- beta-RbSmMo₂O₈, Mo on the Sm site: r2SCAN with HSE06 band edges zero phonon line (hole capture at charge 0) 2.98 eV, relaxation energy (hole capture at charge 0) 0.73 eV, mean phonon energy (hole capture at charge 0) 86 meV, classical barrier to nonradiative capture (hole capture at charge 0) 1.72 eV, emission peak if radiative (hole capture at charge 0) 2.24 eV, emission width at 300 K (hole capture at charge 0) 0.61 eV
- CePuCl₅ (P2₁/m, monoclinic): r2SCAN+rVV10 site moments (Ce) 1.17 μB, site moments (Pu) 5.14 μB
- AlV₃O₉ (C2/c, monoclinic), Mg-for-Al substitution: r2SCAN with HSE06 band edges emission width at 300 K (electron capture at charge 0) 0.61 eV
- Na₃NdSc₂Te₆ (C2/m, monoclinic), Te-site vacancy, crystallographic position 8j, x/a = 0.25, y/b = 0.18, z/c = 0.27: r2SCAN+rVV10 with HSE06 band edges (remark: further charges may be stable; 4f levels left out) transition level above valence band (+2/+1) 1.40 eV, transition level below conduction band (+2/+1) 0.12 eV, transition level above valence band (+1/0) 1.49 eV, transition level below conduction band (+1/0) 0.03 eV
- AsP₅ (Cm, monoclinic), S-for-P substitution, Wyck. 2a, frac. coords. 0.26 0 0.14: r2SCAN+rVV10 with HSE06 band edges transition level above valence band (+1/0) 0.05 eV, transition level below conduction band (+1/0) 0.72 eV, transition level above valence band (0/-1) 0.54 eV, transition level below conduction band (0/-1) 0.24 eV
- MgVO3 (Cmcm): r2SCAN+U nearest neighbours (V–O) 1.65 Å, nearest neighbours (Mg–O) 1.94 Å
- Mn₃Ru₃ZnP₄(0001) surface (P6̄m2, hexagonal), terminated by Mn₃P (out of Mn₃ZnP) over Ru₃P₃: r2SCAN work function 3.81 eV
- CaGe(PO₄)₂(112̄) surface (C2/m, monoclinic), terminated by O over O: r2SCAN surface energy 0.72 J/m2
- Li₃Sr₃Ni₄N₄(103) surface (Immm, orthorhombic), terminated by half a plane of Li over LiSr: r2SCAN outer atoms move out from slab middle (Li) 0.07 Å
- α-strontium germanate(101̄) surface, terminated by O over Sr: r2SCAN surface energy 0.67 J/m2
- Mo₃Cr₂MnB₄(010) surface (Amm2, orthorhombic), terminated by half a plane of Cr over Mo: r2SCAN tensile surface stress averaged over directions 2.9 N/m
- Ca2V2O7 (P-1), Ca migration by the vacancy mechanism, charge: 2, path: the easiest that leads in all three directions: r2SCAN on a learned potential's paths migration barrier in all three directions 1.36 eV
- Ag₆CoF₁₂ (R3̄, rhombohedral): r2SCAN nearest neighbours (Co–F) 1.84 Å, nearest neighbours (Ag–F) 2.17 Å
- MgₓZn₁₋ₓO (x = 0.938) (Fm3̄m, cubic), disordered solid solution: r2SCAN mean nearest neighbour distances (Mg–O) 2.10 Å, mean nearest neighbour distances (Zn–O) 2.13 Å
- ordered In₀.₅Ga₁.₅O₃ (Cm, monoclinic), native Ga interstitial: DD-RSH-CAM (remark: further charges may be stable; The perfect crystal gains by a distortion that a defect or a carrier set off in another calculation, so it is probably unstable at 0 K, and these numbers are for the undistorted form) transition level above valence band (+3/+2) 4.51 eV, transition level below conduction band (+3/+2) 0.17 eV, transition level above valence band (+2/+1) 4.60 eV, transition level below conduction band (+2/+1) 0.08 eV, transition level above valence band (+1/0) 4.66 eV, transition level below conduction band (+1/0) 0.02 eV
- TaVTe₄ (P2/m, monoclinic): r2SCAN+rVV10 states at Fermi level with spin-orbit coupling 0.09 per eV per atom